Q: What does r2SCAN give for orthorhombic BaCu2Se2?
A: The ρ is 6.47 g/cc, the E_compound − E_competing phases is 1 meV atom⁻¹ and the E_coh is 4.03 eV atom⁻¹.

Task: estimate the PBE result for Fe3Si (#221).
Answer: ρ 7.13 g/cc, E_compound − E_competing phases 61 meV atom⁻¹, E_coh 5.08 eV atom⁻¹ and DOS at the Fermi level 0.71 per eV per atom
In the lab, Fe3Si (D0_3, Fm-3m) shows a density of 7.25 g/cm³ (from lattice parameters).

Task: estimate the PBE result for K2NaAlP2 (#72).
Answer: ρ 2.04 g/cc, E_compound − E_competing phases -53 meV atom⁻¹ and E_coh 2.77 eV atom⁻¹
As measured, K2NaAlP2 (phase not stated) has a density of 2.1 g/cm³ (orthorhombic, X-ray density).

Q: What does PBE give for cubic double perovskite Ba2ScOsO6?
A: The ρ is 7.29 g/cc, the E_compound − E_competing phases is -67 meV atom⁻¹, the E_coh is 6.01 eV atom⁻¹ and the DOS at the Fermi level is 0.09 per eV per atom.

Task: estimate the r2SCAN result for CePt4Al4 (#129).
Answer: ρ 11.15 g/cc, E_compound − E_competing phases 5 meV atom⁻¹, E_coh 5.69 eV atom⁻¹ and DOS at the Fermi level 0.53 per eV per atom

Q: What does r2SCAN+U give for FeNbCl6 (#5)?
A: The ρ is 2.82 g/cc and the E_compound − E_competing phases is 31 meV atom⁻¹.

Task: estimate the PBE result for BaAg2Al2 (#139).
Answer: ρ 5.55 g/cc, E_compound − E_competing phases 67 meV atom⁻¹, E_coh 2.99 eV atom⁻¹ and DOS at the Fermi level 0.55 per eV per atom

Q: What does r2SCAN+rVV10 give for Cs2SrSnI6 (#225)?
A: The ρ is 4.14 g/cc and the E_coh is 3.00 eV atom⁻¹.

Task: estimate the PBE result for SrPdGe (P213).
Answer: ρ 5.92 g/cc, E_compound − E_competing phases -13 meV atom⁻¹, E_coh 3.76 eV atom⁻¹ and DOS at the Fermi level 0.23 per eV per atom

Q: What does r2SCAN give for LaPt (#194)?
A: The ρ is 10.42 g/cc, the E_coh is 6.02 eV atom⁻¹ and the DOS at the Fermi level is 0.575 per eV per atom.

Task: estimate the r2SCAN+U result for Ruddlesden-Popper Sr3Mn2O7.
Answer: ρ 5.56 g/cc and E_compound − E_competing phases 13 meV atom⁻¹

Q: What does r2SCAN give for RbNaPdH2 (I4mm)?
A: The ρ is 3.55 g/cc, the E_compound − E_competing phases is 57 meV atom⁻¹ and the E_coh is 2.37 eV atom⁻¹.

Task: estimate the PBE result for GdSc2O4 (#63).
Answer: ρ 6.01 g/cc, E_compound − E_competing phases 26 meV atom⁻¹, E_coh 6.82 eV atom⁻¹ and DOS at the Fermi level 0.41 per eV per atom

Q: What does r2SCAN give for CrVO4-type InPO4?
A: The ρ is 4.78 g/cc and the E_coh is 5.11 eV atom⁻¹.
In the lab, it shows a density of 4.828 g/cm³ (orthorhombic).

Q: What does r2SCAN+rVV10 give for Cs2KP7 (#8)?
A: The ρ is 2.65 g/cc, the E_compound − E_competing phases is 55 meV atom⁻¹ and the E_coh is 3.21 eV atom⁻¹.

Task: estimate the r2SCAN result for Cr2IrB2 (#65).
Answer: ρ 10.52 g/cc, E_compound − E_competing phases 29 meV atom⁻¹, E_coh 5.64 eV atom⁻¹ and DOS at the Fermi level 0.58 per eV per atom

Task: estimate the PBE result for LiMn3Pd2Sb3 (#119).
Answer: ρ 6.93 g/cc, E_compound − E_competing phases 180 meV atom⁻¹, E_coh 3.33 eV atom⁻¹ and DOS at the Fermi level 0.27 per eV per atom

Q: What does r2SCAN give for BaAl2Te4 (#97)?
A: The ρ is 4.61 g/cc and the E_coh is 3.69 eV atom⁻¹.

Q: What does r2SCAN give for Na2ZnO2 (#14)?
A: The ρ is 3.68 g/cc and the E_coh is 3.40 eV atom⁻¹.

Task: estimate the optB86b-vdW result for LiOH·H2O (#12).
Answer: ρ 1.53 g/cc and E_compound − E_competing phases -21 meV atom⁻¹
When it is measured, the density is 1.51 g/cm³ (monoclinic).

Q: What does r2SCAN+rVV10 give for TmAgTe2 (#10)?
A: The ρ is 7.27 g/cc and the E_compound − E_competing phases is 31 meV atom⁻¹.
Experiment gives TmAgTe2 (trigonal, CuScS2 type, P3m1) a density of 7.93 g/cm³ (X-ray).

Task: estimate the r2SCAN result for HgSc(CO3)2 (#148).
Answer: ρ 4.78 g/cc, E_compound − E_competing phases 73 meV atom⁻¹ and E_coh 5.48 eV atom⁻¹

Q: What does r2SCAN give for Li2TiAg2 (P4/nmm)?
A: The ρ is 5.57 g/cc, the E_compound − E_competing phases is 24 meV atom⁻¹, the E_coh is 2.82 eV atom⁻¹ and the DOS at the Fermi level is 0.43 per eV per atom.

Q: What does r2SCAN+U give for Nd2NiGaO6 (#2)?
A: The ρ is 7.45 g/cc and the E_compound − E_competing phases is 28 meV atom⁻¹.

Task: estimate the r2SCAN result for cubic Cu2S.
Answer: ρ 6.26 g/cc, E_compound − E_competing phases 97 meV atom⁻¹, E_coh 3.71 eV atom⁻¹ and DOS at the Fermi level 0.01 per eV per atom
Experimentally, it has a density of 5.6 g/cm³ (β, cubic CaF2 type). Experimentally, Cu2S (phase not stated) has a cohesive energy of 3.55 eV per atom (heats of formation).

Q: What does r2SCAN+U+rVV10 give for K3Fe2Cl9 (#5)?
A: The ρ is 2.66 g/cc and the E_compound − E_competing phases is 20 meV atom⁻¹.

Q: What does r2SCAN give for Cs2NiF4 (I4/mmm)?
A: The ρ is 5.15 g/cc and the E_coh is 4.05 eV atom⁻¹.

Q: What does r2SCAN+U give for Ba2GdMoO6 (#12)?
A: The ρ is 6.83 g/cc and the E_compound − E_competing phases is -25 meV atom⁻¹.

Q: What does r2SCAN+rVV10 give for Ba3Sb2B2Se8 (#12)?
A: The ρ is 5.00 g/cc, the E_compound − E_competing phases is 53 meV atom⁻¹ and the E_coh is 4.20 eV atom⁻¹.

Q: What does r2SCAN+U give for Bi2NiCoO6 (#107)?
A: The ρ is 8.35 g/cc, the E_compound − E_competing phases is 129 meV atom⁻¹ and the DOS at the Fermi level is 0.18 per eV per atom.

Task: estimate the r2SCAN result for VWC2 (#194).
Answer: ρ 11.11 g/cc, E_compound − E_competing phases 152 meV atom⁻¹, E_coh 7.21 eV atom⁻¹ and DOS at the Fermi level 0.33 per eV per atom

Q: What does PBE give for PrOBr (#129)?
A: The ρ is 5.30 g/cc and the E_compound − E_competing phases is -110 meV atom⁻¹.